Formula, System, Method, Remark, Grafting energy per molecule from the vapour onto the ungrafted surface (favourable when negative) [eV]
clean rutile TiO₂(110), "ordered monolayer of the thiol C11H22S (R-SH → RS* + H*, R = undec-10-enyl, H* on a surface anion), 3.49 × 10¹⁴ molecules/cm², 2 per cell", r2SCAN+rVV10 on rev-vdW-DF2 geometries, "not checked against measurements; sensitive to the slab's thickness; protons moved, so the layer isn't quite the equation's product", -1.78